We ran harmonic transition-state theory on r2SCAN+rVV10//rev-vdW-DF2 on the reaction Ru(CH3)Cp(CO)2* + O* → Ru(CH2)Cp(CO)2* + OH* on Ru(0001) (remark: the same calculation in rev-vdW-DF2 missed its lab check on barriers) and found that its log10 of the forward rate constant in s⁻¹ (200 °C, per site at unit coverages) is -0.6, its log10 of the forward rate constant in s⁻¹ (300 °C, per site at unit coverages) is 1.8, its log10 of the forward rate constant in s⁻¹ (400 °C, per site at unit coverages) is 3.4 and its log10 of the backward rate constant in s⁻¹ (300 °C, per site at unit coverages) is 1.6. We ran harmonic transition-state theory on rev-vdW-DF2 on the elementary step CH2* + * → CH* + H* on Mo(321) (remark: this method missed its lab check on barriers) and found that its log10 of the forward rate constant in s⁻¹ (200 °C) is 10.3, its log10 of the forward rate constant in s⁻¹ (300 °C) is 10.7, its log10 of the forward rate constant in s⁻¹ (400 °C) is 11.1 and its log10 of the backward rate constant in s⁻¹ (300 °C, per site at unit coverages) is 4.2.